Simulation summary

As2Se3 in C2/m, interstitial W by r2SCAN+rVV10 → d_NN(W–Se) at q = +5 2.40 Å, d_NN(W–Se) at q = +4 2.44 Å, d_NN(W–Se) at q = +2 2.28 Å, d_NN(W–Se) at q = 0 2.34 Å, d_NN(W–Se) at q = -2 2.35 Å